DFT results

With r²SCAN, we obtain for Y₃ScP₄ (Cmmm) a color coordinate L* of 67, a colour parameter a* of 0.00, a CIELAB b* of 1 and a CIE 1976 a,b chroma of 1.
With r²SCAN, we obtain for Mg₆Ga₅Bi (Cmmm) a color coordinate L* of 89, a colour parameter a* of -1, a CIELAB b* of 2 and a CIE 1976 a,b chroma of 3.
Calculations on Pt5Cu3 (Cmmm) with r²SCAN yield a color coordinate L* of 86, a colour parameter a* of 1, a CIELAB b* of 4 and a CIE 1976 a,b chroma of 4.
With r²SCAN, we obtain for La₂MgNi₄Sn₃ (P-4m2) a color coordinate L* of 73, a colour parameter a* of 3, a CIELAB b* of 4 and a CIE 1976 a,b chroma of 5.